First-principles data

[PBEsol on r2SCAN+rVV10 geometries] isolated slab with 5 metal-atom layers built from bulk P42/nmc HfO₂ in the (101) orientation, indexed on a 3.6 × 3.6 × 5.2 Å cell, with 4 × (O replaced by 2 F) on each face per 45 Å² cell (remark: not checked against measurements; it may have no barrier to the lower form; only metastable): surface energy γ (mean of both faces, relative to the crystal and free HF and H2O at 0 K) = -0.83 J/m², relative energy (references: monoclinic P21/c bulk, free HF and free H₂O, 0 K) = -98.0 meV per cation, formation energy of the F-substituted slab from the clean slab and HF with loss of H₂O, per O replaced by 2 F (negative if favourable) = -1.448 eV, absolute value of the vacuum-level discontinuity across the film = 0.00 eV